Calculated properties

crystal	case	method	remark	result
splitting of surface-bound SiCl4 into adsorbed SiCl3 and one chlorine adatom on the silicon-terminated (110) face of Mo3Si precovered with 14.8 fluorine atoms per square nanometer	supercell area of 1.35 nm²	rev-vdW-DF2	this method missed its lab check on clean surfaces' barriers; the layer has a lower arrangement that the search missed; the barrier may be too high, as the path starts above the reactants' lowest state; the surface itself rearranges; the layer rearranges into a higher form than its reference, and a lower one may exist; may include a further rebuilding of the surface; no saddle was found on the path	barrier along the proposed path, relative to the gas-phase reactant 1.86 eV
Ru diffusion along the coincidence interface of Ir(111) with Ti-terminated TiN(111)	matched at 16:13 surface cells, rotated by 13.9°, TiN strained by 0.8% and 0.8%	PBEsol	the same calculation in r2SCAN missed its lab check; an idealized interface; metastable, as the host can rebuild around the defect	activation enthalpy of diffusion in the [-101] direction, including any defect formation enthalpy 4.40 eV; activation enthalpy of diffusion in the [1-21] direction, including any defect formation enthalpy 4.40 eV